Hf5RhGa2 [#140], neutral V(Ga) by DFT (r2SCAN) -> change of the net moment by a vacancy 2.29 μB
AlZr6N4 [#63], neutral V(N) by DFT (r2SCAN) -> change of the net moment by a vacancy 0.00 μB
CaAl2Te4 [#97], neutral V(Te) by DFT (r2SCAN) -> change of the net moment by a vacancy 0.00 μB
Ni9Al6Si10 [#44], neutral V(Ni) by DFT (r2SCAN) -> change of the net moment by a vacancy 0.00 μB
Ca7Ge2S6 [R-3m], neutral S vacancy by r2SCAN+rVV10 -> change of the net moment by a vacancy 0.00 μB
ScTaN2 [P63/mmc], neutral N vacancy by DFT (r2SCAN) -> change of the net moment by a vacancy 0.00 μB
CoTi2Ta3O12 [#65], neutral V(O) by DFT (r2SCAN) -> change of the net moment by a vacancy 0.18 μB
Al3BN4 [#31], neutral V(B) by DFT (r2SCAN) -> change of the net moment by a vacancy 3 μB
ZrPtIn [#216], neutral V(In) by DFT (r2SCAN) -> change of the net moment by a vacancy -4.29 μB
BaV8O21 [#2], neutral Vac(V) by DFT (r2SCAN) -> change of the net moment by a vacancy 1 μB
LiMg2Al2PTe4 [#20], neutral V(Mg) by DFT (r2SCAN) -> change of the net moment by a vacancy 0.00 μB
Li2MgHf2N4 [#194], neutral V(N) by DFT (r2SCAN) -> change of the net moment by a vacancy 0.00 μB